First-principles data

Q: What does rVV10 give for an isolated sheet of Ta2ReS5Se [Cm] (2-layer slab)?
A: The density of states within about 0.2 eV of the Fermi energy is 0.431 states/eV per atom.